DFT results

With DFT (LDA), we obtain for ZrZnAl₂ (space group P4/mmm) an electronic density of states near the Fermi level (within about 0.2 eV) of 0.243 states/eV per atom.